{"compound": "MgNi2O5", "space_group": "Cmcm", "system": "spins alternating (110) planes", "method": "HSE06 hybrid DFT", "magnetization M [Bohr magnetons per atom]": 0.02}
{"compound": "Rb2I3BrF2", "space_group": "I4mm", "method": "r2SCAN meta-GGA", "electron effective mass [m₀]": 0.40}
{"compound": "L12 TiPd3", "space_group": "Pm-3m", "method": "rMS-RPBEl", "N(E) within ~0.2 eV of E_F [states/eV per atom]": 0.417, "Fermi velocity averaged over the Fermi surface [10⁵ m/s]": 2.445}
{"compound": "HfTi2SiC4", "space_group": "P3m1", "method": "PET-OMAD-S (machine-learned potential)", "remark": "without LO-TO splitting", "highest Γ-point phonon frequency [cm^-1]": 804}